Calculations on an O vacancy decorated with 2 F atoms in the interfacial region of orthorhombic Hf0.5Zr0.5O2(100) on amorphous SiO2 (1.9 angstroms inside the SiO2 (amorphous) from interface 1) with HISS (remark: one site in one model; not checked against measurements) yield a binding energy of 2 F relative to free atoms (positive = bound), in charge state 0 before and after of 9.30 eV, a binding energy (positive if bound) relative to 2 free F atoms (Fermi level at mid-gap of orthorhombic Hf0.5Zr0.5O2) of 9.30 eV and a binding energy (positive if bound) relative to 2 free F atoms (Fermi level at the CBM of orthorhombic Hf0.5Zr0.5O2) of 9.30 eV.

Calculations on an O vacancy with added 2 F near the interface of monoclinic HfO2(001) on amorphous SiO2 (0.7 Å into the monoclinic HfO2 from interface 1) with HSE06 hybrid DFT (remark: one site in one model; not checked against measurements) yield a binding energy of 2 F relative to free atoms (positive = bound), in charge state +1 before and after of 8.66 eV, a binding energy of 2 F relative to free atoms (positive = bound), in charge state 0 before and after of 12.00 eV, a binding energy (positive if bound) relative to 2 free F atoms (Fermi level at mid-gap of monoclinic HfO2) of 9.25 eV and a binding energy (positive if bound) relative to 2 free F atoms (Fermi level at the CBM of monoclinic HfO2) of 12.00 eV.